DFT results

| crystal | space group | system | functional | remark | substitutional energy [eV] |
|---|---|---|---|---|---|
| alpha-Sn | Fd-3m, no. 227 | P(Sn) defect, 1/32 substitution | rev-vdW-DF2 | doubtful: it includes the strain energy of another functional's geometry | 0.51 |